Simulation summary

- Sc3AlO6 (Cm), on the lattice of Ga3AlO6: mBJ calculated energy gap 3.57 eV
- Mn2PI (P3m1, trigonal): rev-vdW-DF2 magnetic moment 0.01 Bohr magnetons per atom
- In6N3P2As (P3m1, trigonal): r2SCAN density 5.797 g/cm3, avg. NN distance rNN 2.297 Å, length of lattice vector a 3.865 Å, unit-cell parameter c 19.21 Å, average first-shell bond length around the In site 2.333 Å
- InGaSSe (P-6m2, hexagonal): PET-OMat-S+D3(BJ) (machine-learned potential) lowest zone-centre optic mode frequency (negative when imaginary) 19.40 cm⁻¹
- titanium indium nitride Ti3InN4 (Pm-3m, cubic), with the lattice vectors of Hf3InN4: PBEsol calculated energy gap 0.00 eV
- ZrSiC2 (P63mc, hexagonal), +1.2% isotropic strain within the (0001) plane: PBE electron effective mass m* 0.50 m₀
- intermetallic CuIn (P4/mmm, tetragonal): PBE (remark: doubtful) length of lattice vector a 3.070 Å, unit-cell parameter c 3.767 Å
- CsPbFBr2 (P4/mmm, tetragonal), under uniaxial strain of -0.75% in the [110] direction: PBE electron effective mass m* 0.26 m₀